| Crystal | System | Functional | Remark | Initial-state contribution to the O 1s binding energy shift from the average over O atoms in the defect-free film [eV] | Change in the atom's initial-state O 1s binding energy on introducing the defect [eV] |
|---|---|---|---|---|---|
| amorphous In-Ga-Zn-O (In:Ga:Zn = 2:3:1) | O atom (bonded to 2 In and 1 Ga; 3.40 Å from the defect) at interstitial H (charge +1; as a hydroxyl; nearest metals Ga at 2.5 Å, Zn at 2.6 Å, Zn at 2.8 Å, In at 2.9 Å and In at 2.9 Å) | r²SCAN | not checked against measurements; a learned potential made the glass; without the cell's charged background, about 0.2 eV higher per unit of positive charge; with the core hole its sign may differ | -0.18 | 0.33 |
| In2O3 in the amorphous state | O atom (bonded to 3 In; 3.41 Å from the defect) at interstitial H (charge -1; as H on metal; nearest metals In at 1.7 Å, In at 3.1 Å, In at 3.1 Å, In at 3.2 Å and In at 3.5 Å) | r²SCAN | not checked against measurements; a learned potential made the glass; usually not the lowest form at this charge; includes a lasting rearrangement of the glass; without the cell's charged background, about 0.2 eV higher per unit of positive charge; with the core hole its sign may differ | -0.22 | 0.06 |
| amorphous Ga-Zn-O with Ga:Zn = 1:1 | O atom (bonded to 2 Ga and 2 Zn; 2.90 Å from the defect) at an O vacancy holding one H (charge -1; as H on metal; the missing O was bonded to 1 Ga and 2 Zn; nearest metals Zn at 1.5 Å, Zn at 2.1 Å, Ga at 2.7 Å, Ga at 2.9 Å and Ga at 3.4 Å) | r²SCAN | not checked against measurements; a learned potential made the glass; metals trap two of the electrons; without the cell's charged background, about 0.2 eV higher per unit of positive charge; with the core hole its sign may differ | 0.38 | -0.07 |
| amorphous In-Zn-O with In:Zn = 2:1 | O atom (bonded to 3 In and 1 Zn; 3.71 Å from the defect) at an O vacancy holding one H (charge -1; as H on metal; the missing O was bonded to 2 In and 2 Zn; nearest metals Zn at 1.8 Å, In at 1.8 Å, Zn at 2.3 Å, In at 2.3 Å and Zn at 3.3 Å) | r²SCAN | not checked against measurements; a learned potential made the glass; the structure isn't a minimum in HSE06; it may ionize in a larger cell; metals trap two of the electrons, and in HSE06 such forms are almost never as stable as charge +1; without the cell's charged background, about 0.2 eV higher per unit of positive charge; with the core hole its sign may differ | -0.17 | -0.27 |
| amorphous In-Ga-O with In:Ga = 3:1 | O atom (bonded to 3 In and 1 Ga; 3.78 Å from the defect) at an O vacancy (charge 0; the missing O was bonded to 3 In and 1 Ga; nearest metals In at 1.8 Å, In at 2.0 Å, Ga at 2.1 Å, In at 2.7 Å and Ga at 3.7 Å) | r²SCAN | not checked against measurements; a learned potential made the glass; it may ionize in a larger cell; with the core hole its sign may differ | 0.89 | -0.07 |
| amorphous InGaZnO4 | O atom (neighbours Zn at 1.95 Å (which has 4 O), Ga at 1.95 Å (4 O), Zn at 1.97 Å (4 O), Ga at 2.03 Å (4 O); 2.38 Å from the defect) at an O vacancy holding one H (charge -1; as H on metal; the missing O was bonded to 2 Ga and 1 Zn; nearest metals Ga at 1.4 Å, Zn at 1.9 Å, Ga at 2.3 Å, Ga at 3.0 Å and Zn at 3.4 Å) | r²SCAN | not checked against measurements; a learned potential made the glass; it may ionize in a larger cell; metals trap two of the electrons, and in HSE06 such forms are almost never as stable as charge +1; without the cell's charged background, about 0.2 eV higher per unit of positive charge; with the core hole its sign may differ | 0.18 | -0.42 |
| amorphous In-Zn-O with In:Zn = 1:2 | O atom (bonded to 1 In and 3 Zn; 1.79 Å from the defect) at an O vacancy (charge +2; the missing O was bonded to 1 In and 3 Zn; nearest metals Zn at 1.6 Å, Zn at 2.2 Å, Zn at 2.2 Å, In at 3.2 Å and In at 3.3 Å) | r²SCAN | not checked against measurements; a learned potential made the glass; includes a lasting rearrangement of the glass; without the cell's charged background, about 0.2 eV higher per unit of positive charge; with the core hole its sign may differ | 0.40 | 0.44 |
| amorphous In-Ga-Zn-O (In:Ga:Zn = 1:2:1) | O atom (bonded to 3 In; to 3 In and 1 Zn without the defect; 3.47 Å from the defect) at an O vacancy holding two H (charge +2; as one H on metal and a hydroxyl; the missing O was bonded to 2 Ga and 1 Zn; nearest metals Ga at 1.7 Å, Zn at 2.1 Å, Ga at 2.9 Å, Ga at 3.1 Å and Zn at 3.3 Å) | r²SCAN | not checked against measurements; a learned potential made the glass; includes a lasting rearrangement of the glass; without the cell's charged background, about 0.2 eV higher per unit of positive charge; with the core hole its sign may differ | -0.32 | -0.61 |